Simulation summary

wurtzite AlN (P63mc), Ti on Al's site next to Y on Al's site, charge -1, spin 1, about Cs symmetry, nucleus: N with 2 Al at 1.81 Å, 1 Y at 2.12 Å and 1 Ti at 2.18 Å, 2.18 Å from the atom with the most spin / r2SCAN on HSE06 geometries / ¹⁴N quadrupole coupling constant e²qQ/h: -1.27 MHz / Voronoi atomic spin population ρ: 0.058 electrons
wurtzite GaN (P63mc), As on N's site next to Ca on Ga's site, charge +2, spin 1/2, about C1 symmetry, nucleus: N with 4 Ga at 1.94 to 1.97 Å, 3.28 Å from the atom with the most spin / r2SCAN on HSE06 geometries / ¹⁴N quadrupole coupling constant e²qQ/h: 0.46 MHz / Voronoi atomic spin population ρ: 0.068 electrons